{"formula": "Au", "sg": "Fm-3m", "case": "O in an interstitial site at the intrinsic (111) stacking fault", "xc": "PBEsol on rescaled r2SCAN geometries (VASP)", "remark": "not checked against measurements", "segregation energy (on the lowest site in the fault, negative if bound) [eV]": -0.002}
{"formula": "InP", "sg": "F-43m", "case": "In-site Mn at the (111) ISF, q = -1", "xc": "r2SCAN (VASP)", "remark": "not checked against measurements; uncertain by about 0.005 eV from the potential step across the fault", "segregation energy (on the site nearest the fault plane, negative if bound, from the side of the polar fault on which the guest's energy is lower) [eV]": 0.026, "segregation energy (on the lowest site near the fault, negative if bound, from the side of the polar fault on which the guest's energy is lower) [eV]": 0.004}
{"formula": "C in place of one Al atom in the top plane of the Al-terminated NiAl(100) surface", "case": "C relaxes off the site", "xc": "rev-vdW-DF2", "remark": "this method missed its lab check on pure metals; reference state: a host atom moved far off its site; reference state: metastable, as a structure with a displaced host atom lies lower", "segregation energy (from the like site 5.7 Å deep, negative if this site is favored) [eV]": -2.46}
{"formula": "In-for-N substitution at one site in the top plane of the N-terminated epsilon-TaN(10-11) surface", "case": "relaxed In position: off-site", "xc": "BEEF-vdW on rescaled rev-vdW-DF2 geometries", "remark": "the same calculation in rev-vdW-DF2 missed its lab check on pure metals; metastable, as the impurity lies lower away from the site; reference state: metastable, as a structure with a displaced host atom lies over 1 eV lower", "segregation energy (from the like site 4.8 Å deep, negative if this site is favored) [eV]": -8.99}
{"formula": "HfN", "sg": "Fm-3m", "case": "ruthenium on a hafnium site at a coherent twin boundary on (111) passing through the cation plane", "xc": "PBEsol on r2SCAN geometries", "remark": "not checked against measurements; the reference site may not be converged; a lower structure may be missing", "segregation energy (on the site nearest the fault plane, negative if bound) [eV]": -0.426}
{"formula": "Pt", "sg": "Fm-3m", "case": "Co replacing Pt at the coherent twin interface with (111) twin plane", "xc": "RPBE on r2SCAN geometries", "remark": "not checked against measurements", "segregation energy (on the site nearest the fault plane, negative if bound) [eV]": 0.050, "segregation energy (on the lowest site near the fault, negative if bound) [eV]": -0.020}
{"formula": "SiC", "sg": "F-43m", "case": "C-site O at the (111) ISF, q = 0", "xc": "HSE06 on r2SCAN geometries (VASP)", "remark": "not checked against measurements; the charge may not stay on the guest; a lower structure may be missing", "segregation energy (on the site nearest the fault plane, negative if bound) [eV]": 0.550, "segregation energy (on the lowest site near the fault, negative if bound) [eV]": 0.177}
{"formula": "BP", "sg": "F-43m", "case": "Ti on B's site at the coherent twin boundary on (111), a rotation twin, charge +1", "xc": "HSE06 on r2SCAN geometries (VASP)", "remark": "not checked against measurements; uncertain by about 0.005 eV from the potential step across the fault", "segregation energy (on the site nearest the fault plane, negative if bound, from the side of the polar fault on which the guest's energy is lower) [eV]": 0.187, "segregation energy (on the lowest site near the fault, negative if bound, from the side of the polar fault on which the guest's energy is lower) [eV]": -0.258}
{"formula": "single Hf-for-Si substitution 0.4 Å under the terminating Sc plane of ScSi(010)", "case": "axes labelled so that c < a < b", "xc": "BEEF-vdW on rescaled rev-vdW-DF2 geometries", "remark": "the same calculation in rev-vdW-DF2 missed its lab check on pure metals; run without spin, though it may be magnetic; reference state: run without spin, though it may be magnetic", "segregation energy (from the like site 5.4 Å deep, negative if this site is favored) [eV]": -0.50}
{"formula": "CdSe", "sg": "P6₃mc", "case": "substitutional N solute on the Se site at the (0001) deformation fault (I2), q = -1", "xc": "HSE06 on r2SCAN geometries (VASP)", "remark": "not checked against measurements; uncertain by about 0.01 eV from the potential step across the fault", "segregation energy (on the site nearest the fault plane, negative if bound, from the side of the polar fault on which the guest's energy is lower) [eV]": 0.034, "segregation energy (on the lowest site near the fault, negative if bound, from the side of the polar fault on which the guest's energy is lower) [eV]": 0.013}
{"formula": "Si/Ti-terminated Ti₅Si₃(0001) with one outermost Si atom replaced by Ru", "xc": "RPBE on rescaled rev-vdW-DF2 geometries", "remark": "the same calculation in rev-vdW-DF2 missed its lab check on pure metals; reference state: run without spin, though it may be magnetic", "segregation energy (from the like site 5.1 Å deep, negative if this site is favored) [eV]": -0.48}
{"formula": "H substituted for one Ti atom 2.2 Å below the TiN(100) surface", "case": "H displaced to one side of the vacant site, energy includes forming the vacancy", "xc": "BEEF-vdW on rescaled rev-vdW-DF2 geometries", "remark": "the same calculation in rev-vdW-DF2 missed its lab check on pure metals; reference state: run without spin, though it may be magnetic", "segregation energy (from the like site 4.2 Å deep, negative if this site is favored) [eV]": -0.56}
{"formula": "Hf", "sg": "P63/mmc", "case": "Al on Hf's site at the I2 stacking fault on (0001)", "xc": "PBEsol on r2SCAN geometries", "remark": "not checked against measurements", "segregation energy (on the site nearest the fault plane, negative if bound) [eV]": -0.250}
{"formula": "Rh_Si in δ-Ni₂Si(100) (Ni termination, depth 0.6 Å)", "case": "c > a > b cell setting", "xc": "r2SCAN+rVV10 on rescaled rev-vdW-DF2 geometries", "remark": "the same calculation in rev-vdW-DF2 missed its lab check on pure metals", "segregation energy (from the like site 3.5 Å deep, negative if this site is favored) [eV]": -0.19}
{"formula": "Ru", "sg": "Fm-3m", "case": "S replacing Ru at the coherent twin interface with (111) twin plane", "xc": "r2SCAN meta-GGA", "remark": "not checked against measurements; the reference site may not be converged; a lower structure may be missing", "segregation energy (on the site nearest the fault plane, negative if bound) [eV]": 0.267, "segregation energy (on the lowest site near the fault, negative if bound) [eV]": -0.069}
{"formula": "BN", "sg": "F-43m", "case": "B-site Fe at the (111) ISF, q = 0", "xc": "PBEsol on r2SCAN geometries", "remark": "not checked against measurements; the reference site may not be converged; the guest's magnetic state differs between sites; this method finds another magnetic state", "segregation energy (on the site nearest the fault plane, negative if bound) [eV]": -0.452, "segregation energy (on the site near the fault that is lowest in r2SCAN, but not in this method, negative if bound) [eV]": -0.130}